Simulation summary

compound	symmetry	system	functional	remark	result
In2O3 in the amorphous state	-	In atom (bonded to 5 O; 3.37 Å from the defect) at an O vacancy (charge +2; the missing O was bonded to 3 In; nearest metals In at 2.3 Å, In at 2.4 Å, In at 3.3 Å, In at 3.4 Å and In at 4.0 Å)	LAK on r2SCAN geometries	such values missed their lab check, which had only other elements; a learned potential made the glass; includes a lasting rearrangement of the glass	quadrupole coupling C_Q of ¹¹⁵In 183 MHz
Y2O3 bulk phase	Ia-3	etch reaction 1/2 Y2O3(s) + 3 HCl(g) + 2 THF(g) → YCl3(THF)2(g) + 1.5 H2O(g)	rev-vdW-DF2//r2SCAN+rVV10	only r2SCAN+rVV10 has a lab check's verdict	overall reaction energy per atom removed -1.45 eV
periclase (MgO)	-	S substitutional on O (S_O), charge +3, spin 1/2, about C1 symmetry, nucleus: O with 6 Mg at 2.08 to 2.17 Å, 3.35 Å from the atom with the most spin	r2SCAN on HSE06 geometries	this charge is never the stable one	net spin on the atom (in its Voronoi cell) 0.020 electrons
Al(CH3)ClI* dissociation to Al(CH3)I* + Cl* on the (110) face of Al-terminated D0₂₃ (ZrAl3-type) ZrAl3	-	-	rev-vdW-DF2	this method missed its lab check	activation barrier from the adsorbed reactant 0.11 eV; energy of the transition state relative to the gas-phase reactant -1.90 eV
monoclinic O2Zr	-	Ge substitutional on Zr next to a La substitutional on Zr (Ge_Zr–La_Zr), charge 0, spin 1/2, about C1 symmetry, nucleus: O with 3 Zr at 2.05 to 2.17 Å, 2.7 Å from the atom with the most spin	DFT-HSE06	a lower, rearranged state exists	principal ¹⁷O hyperfine value (smallest in size) 0.13 MHz; principal ¹⁷O hyperfine value (middle in size) 0.19 MHz; principal ¹⁷O hyperfine value (largest in size) -9.60 MHz; core-polarization part of the isotropic ¹⁷O hyperfine coupling 2.54 MHz
SiH3 adsorbed on the Mo(321) surface precovered with 6.3 × 10^14 I atoms/cm²	-	slab cell with a surface area of 1.11 nm²	rev-vdW-DF2	-	shortest bond from adsorbate Si to surface Mo 2.54 Å; shortest bond from adsorbate H to surface Mo 1.83 Å; longest Si-H bond length within the adsorbate 1.68 Å
O substituting for N at the Σ13 (510)[001] symmetric tilt grain boundary in rock-salt TiN	-	N-site substitution at the site of greatest compression, GB area per solute 0.91 nm²	DFT-r2SCAN	not checked against measurements	segregation energy from a substitutional site in bulk TiN (negative if bound) 0.07 eV
amorphous SiO2 surface with a coverage of 4.1 OH/nm²	-	etch step (*O)3SiF + HCl(g) + NH3(g) → (*O)2SiClF + *OH + NH3(g) (HCl breaking the Si-O back bond, with NH3 as the proton's relay), fourfold-coordinated Si, initially 1.58 Å from F and 1.60/1.61/1.63 Å from its O neighbors, 1.63 Å bond dissociates, 1.45 nm² simulation cell	r2SCAN+rVV10	this method missed its lab check on barriers; a higher saddle may lie on the way; a proton is already shared or passed in the adsorbed state; one patch of a glass that a learned potential made; one site of one small amorphous model; the reference surface relaxed to a lower form; the saddle covers only a later part of the step; the surface is metastable, as it has a lower form	activation barrier (from the adsorbed state) 1.54 eV
clean monoclinic HfO2(-111) surface	-	surface Hf atom (bonded to 6 O, and to N of the adsorbate; 1.3 Å below the adsorbate-free surface's top heavy atom) beside intact adsorbed NMe3, at a coverage of 0.76/nm²	r2SCAN ΔSCF on r2SCAN+rVV10 geometries	its lab check passed, but had no case like this; its calibration, in a metal, may not carry over; less sure for a transition metal in a compound	core-level Hf 4f7/2 binding energy (from the vacuum level of the adsorbate-free surface, calibrated to one measured line) 21.63 eV
Mo/o-ZrO2/Mo stack in short circuit ((001)-oriented Pca2_1 film, (110)-oriented metal)	-	8 cation planes thick, bcc Mo strained to fit the film, abrupt single-domain model, polarization counted from cubic fluorite, with 1/2 O removed and 1/2 F added for each outermost cation at its top interface, polarized away from the top interface	PBEsol on r2SCAN+rVV10 geometries	not checked against measurements; includes any change in the interface's reconstruction	energy change from the stoichiometric interface (relative to O2 and F2 at 0 K, uncorrected) 0.49 eV per O replaced
SiGe (space group F-43m) doped with 7.3×10²⁰ cm⁻³ Mg occupying 3.12% of the Ge sublattice	-	ordered alloy, neutral dopants in a periodic supercell, undoped r2SCAN lattice parameters, without SOC	DFT-r2SCAN	not checked against measurements; its carriers are neither clearly free nor bound; the valence band edge is ill-defined	theoretical mean energy of the minority-spin impurity band in the gap (above the valence band edge) 0.11 eV; theoretical bottom of the minority-spin impurity band in the gap (above the valence band edge) -0.03 eV; theoretical top of the minority-spin impurity band in the gap (above the valence band edge) 0.36 eV; filling of the minority-spin impurity band in the gap 23 %; share on Mg of the minority-spin impurity band in the gap 5 %; share on Mg's neighbors of the minority-spin impurity band in the gap 29 %
a-Ga-Zn-O (cation ratio Ga:Zn = 1:2)	-	Zn atom (bonded to 3 O and 1 H; to 4 O without the defect; 1.76 Å from the defect) at an O vacancy with one H 3.9 Å away (charge -1; as H on metal; the missing O was bonded to 1 Ga and 3 Zn; the metals nearest to the vacant site are Zn at 1.5 Å, Zn at 1.6 Å, Zn at 1.8 Å, Zn at 2.0 Å and Zn at 3.3 Å)	DFT-r2SCAN	not checked against measurements; a learned potential made the glass; metals trap two of the electrons, and in HSE06 such forms are almost never as stable as charge +1; without the cell's charged background, about 0.2 eV higher per unit of positive charge; with the core hole its sign may differ	initial-state Zn 1s binding-energy shift (relative to its element's mean in the defect-free film) 0.44 eV; initial-state Zn 1s binding-energy shift (relative to the same atom without the defect) 0.21 eV
gas-phase reaction Ta(NH2)3I2 + NH3 → Ta(NH2)4I + HI	-	-	ωB97X-D3(BJ)	-	activation entropy at 298 K and 1 bar (from separated reactants, singlet path) -149.0 J/(mol K); zero-point contribution to the activation enthalpy (from separated reactants, singlet path) -4.5 kJ/mol
reaction Ir(CH2CHCHCH2)(Cp)* + O* → Ir(CH2CHCHCH2)* + cyclo[CH(O)CHCHCHCH]* on Ir(211)	-	-	harmonic transition-state theory on optB88-vdW//rev-vdW-DF2	the same calculation in rev-vdW-DF2 missed its lab check on barriers; the path may rise further; a lower minimum lies just before the saddle; only an estimate, as no saddle converged	log10 of the forward rate constant in s⁻¹ (200 °C, per site at unit coverages) -10.4; log10 of the forward rate constant in s⁻¹ (300 °C, per site at unit coverages) -6.3; log10 of the forward rate constant in s⁻¹ (400 °C, per site at unit coverages) -3.4
Ga2O3 in the amorphous state	-	O atom (bonded to 3 Ga; 3.84 Å from the defect) at interstitial H (charge +1; as a hydroxyl; nearest metals Ga at 2.4 Å, Ga at 2.4 Å, Ga at 2.6 Å, Ga at 2.7 Å and Ga at 3.4 Å)	LAK on r2SCAN geometries	such values missed their lab check; a learned potential made the glass	quadrupole coupling C_Q of ¹⁷O 5.77 MHz
Ru(0001) surface with a 1/4 ML p(2×2) oxygen adlayer in hcp hollow sites	-	C atom (in C13H17HfO; bonded to 3 H and O) of reacted Hf(MeCp)2Me(OMe) (split into C13H17HfO (on O) and CH3 (on Ru)), at a coverage of 0.57/nm²	r2SCAN+rVV10	other products may be lower	bond length C-H 1.10 Å; bond length C-O 1.40 Å; height above the adsorbate-free surface's top heavy atom 2.3 Å
In-Ga-Zn oxide (amorphous, 1:2:1 metal atomic ratio)	-	In atom (bonded to 5 O; to 6 O without the defect; 2.41 Å from the defect) at an O vacancy (charge +2; the missing O was bonded to 2 In and 1 Ga; nearest metals Ga at 2.4 Å, In at 2.4 Å, In at 2.4 Å, Zn at 3.0 Å and In at 3.6 Å)	HSE06 on r2SCAN geometries	such values missed their lab check, which had only other elements; a learned potential made the glass	quadrupole coupling C_Q of ¹¹⁵In 102 MHz
a bilayer of GaSe-type GaInS2 (S-In-Ga-S from the bottom) on GaSe in AbbA BccB stacking	-	sites lettered from the bottom, anions in capitals, strained to a common lattice	rev-vdW-DF2 with spin-orbit coupling	not checked against measurements	valence band maximum relative to the vacuum above (at 0.18 of the way from Γ to K) -5.643 eV; share of the valence band maximum on layer 1 from the bottom 80 %; share of the valence band maximum on layer 2 from the bottom 20 %; conduction band minimum relative to the vacuum above (at Γ) -4.614 eV; share of the conduction band minimum on layer 1 from the bottom 13 %; share of the conduction band minimum on layer 2 from the bottom 87 %
the reaction N2H4* → 2 NH2* on Rh(211) precovered with 1.7 (EtCp) per nm²	-	1.78 nm² cell	optB88-vdW//rev-vdW-DF2	the same calculation in rev-vdW-DF2 missed its lab check on clean surfaces' barriers	activation barrier from the adsorbed reactant 0.24 eV; reverse activation barrier from the separately adsorbed products 2.50 eV
oxygen interstitial (O_i) in the vicinity of the SiO2–4H-SiC(1-100) interface	-	4.7 Å inward from interface 2 in amorphous SiO2, bonded to 1 O + 1 Si at q = 0 and to 2 Si at q = -2	TASK	one site in one model; the same calculation in HSE06 missed its lab check	transition level above valence band of 4H-SiC (0/-1) 0.73 eV; transition level above valence band of 4H-SiC (-1/-2) 1.08 eV
alpha-Al2O3	R-3c, No. 167	Mg substitutional on Al next to a N substitutional on O (Mg_Al–N_O), charge +1, spin 1/2, about C1 symmetry, nucleus: Al with 5 O at 1.86 to 1.96 Å and 1 N at 2.06 Å, 2.06 Å from the atom with the most spin	PBEsol on HSE06 geometries	-	quadrupole coupling eQVzz/h of ²⁷Al 3.83 MHz; net spin on the atom (in its Voronoi cell) -0.001 electrons
wurtzite AlN	P63mc, No. 186	Zr substitutional on Al next to a N vacancy (Zr_Al–V_N), charge 0, spin 1, about Cs symmetry, nucleus: Al with 4 N at 1.88 to 1.90 Å, 3.31 Å from the atom with the most spin, mean of 2 alike	r2SCAN on HSE06 geometries	-	net spin on the atom (in its Voronoi cell) 0.003 electrons
cubic RuTi	Pm-3m, No. 221	Nb substitutional on Ru (Nb_Ru), chemical potentials bounded by the elemental phases or spontaneous vacancy formation, competing compounds not considered	RPBE on r2SCAN geometries	not checked against measurements	solution energy (Ru-rich, Nb from bulk Nb) 1.59 eV; solution energy (Ti-rich, Nb from bulk Nb) 0.11 eV
MgZnO2 (Pmc2₁) containing 6.6×10²⁰ cm⁻³ Al dopants on Mg sites (Al occupancy of 3.12% of the Mg sites)	-	ordered alloy, neutral dopants in a periodic supercell, undoped r2SCAN lattice parameters, without SOC	TASK on r2SCAN geometries	not checked against measurements	Fermi level above the conduction band edge 0.684 eV